First-principles data

Formula; Symmetry; Case; Functional; Remark; Result
Ir; Fm-3m; randomly placed Cu atoms on Ir sites, 2.9 per 100 lattice sites; DFT-PBEsol; -; "ρ 22.3 g/cc; relative volume difference from the pristine crystal with the same number of sites (uncertain by 0.5 percentage points or more) -0.4 %"
isolated neutral Zn–Zn atom pair; -; lowest of the calculated electronic states; scalar-relativistic r2SCAN; -; "ε_HOMO(R = 2 Å) -4.64 eV; ε_HOMO(R = 2.2 Å) -4.79 eV; ε_HOMO(R = 2.4 Å) -4.95 eV; ε_HOMO(R = 2.6 Å) -5.11 eV; ε_HOMO(R = 2.8 Å) -5.27 eV"
B on Si's site near the interface of SiO2 on Si(001); -; d_int = 3.7 Å (in Si, from interface #1); hybrid DFT (HSE06); "one site in one model; shallow levels aren't counted"; stable charge state throughout the Si band gap -1 e
amorphous In-Ga-Zn oxide (In:Ga:Zn = 1:1:2); -; "O atom (bonded to 1 Ga and 3 Zn; 2.61 Å from the defect) at interstitial H (charge -1; as H on metal; nearest metals Ga at 1.6 Å, Zn at 1.9 Å, Zn at 2.3 Å, In at 3.0 Å and Zn at 3.2 Å)"; HSE06 on r2SCAN geometries; "such values missed their lab check; a learned potential made the glass; usually not the lowest form at this charge; includes a lasting rearrangement of the glass"; ¹⁷O quadrupolar coupling constant C_Q -4.43 MHz